Simulation summary

Crystal  Symmetry  Case  Method  Remark  Slope of defect formation energy vs. (001) biaxial tensile strain, charge state -1, Fermi level at VBM [meV/%]  Strain sensitivity of the defect formation energy under [100] uniaxial tensile stress, signed minimum over orientations (q = -1, Fermi level at VBM) [meV/%]  Formation energy change per unit tensile strain under [100] uniaxial stress, highest value over orientations, q = -1, E_F at the valence band maximum [meV/%]
alpha-Al2O3  R-3c  Zn on Al's site next to Zn on Al's site, in its lowest form at each charge  HSEsol  the supercell may bias an open shell's anisotropy; not checked against measurements  -345  -149  -105